DFT results

r2SCAN gives Al2Cu2TeSe3 (C2) a high-frequency dielectric constant ε∞ (r2SCAN) of 7.42.
r2SCAN predicts that Ni3Zn2SbO8 (R-3m) has a G of 69 GPa and a Young's modulus (Y) of 184 GPa.